Calculated properties

Calculations on Cu2AuIn (Pmmn) with r2SCAN yield an electrons per atom (filled shells, In 5p) of 2.7 and a band centre from the Fermi level (filled shells, In 5p) of -3.90 eV.
Calculations on BiScWO6 (P-31c) with r2SCAN yield an electrons per atom (filled shells, Bi 6s) of 1.8, a band centre from the valence band top (filled shells, Bi 6s) of -8.71 eV, an electrons per atom (filled shells, Bi 6p) of 1.1, a band centre from the valence band top (filled shells, Bi 6p) of -4.81 eV, an electrons per atom (filled shells, Sc 3d) of 1.2 and a band centre from the valence band top (filled shells, Sc 3d) of -3.79 eV.
Calculations on RbMgFe2Br8 (P1) with r2SCAN+U+rVV10 yield an electrons per atom (filled shells, Rb 4p) of 6.0, a band centre from the valence band top (filled shells, Rb 4p) of -10.22 eV, an electrons per atom (filled shells, Fe 3d) of 6.1, a band centre from the valence band top (filled shells, Fe 3d) of -5.11 eV, an electrons per atom (filled shells, Br 4p) of 5.6 and a band centre from the valence band top (filled shells, Br 4p) of -2.45 eV.
Calculations on Sr3In3Ga2 (Cmcm) with r2SCAN yield an electrons per atom (filled shells, Ga 4p) of 2.6 and a band centre from the Fermi level (filled shells, Ga 4p) of -2.33 eV.